Computed values

PBEsol+DMFT gives Cu substituting for Mo in ZrMo2O8 in P-3m1 (25% Cu) a largest screened d-shell local moment in the paramagnetic phase of 0.036 Bohr magnetons and a largest instantaneous d-shell magnetic moment of 0.662 Bohr magnetons.
PET-OMAD-S (machine-learned potential) gives La4Cs4Se3STe4 in R3m an elastic Debye temperature θD of 158.7 K.